First-principles data

With r2SCAN+rVV10, we obtain for cadmium incorporated on the gallium sublattice (Cd<sub>Ga</sub>) (site 2 of 2) in In<sub>2</sub>Ga<sub>2</sub>SSe<sub>3</sub> in P3m1, #156 (1 in 8) a substitution energy of 0.88 eV.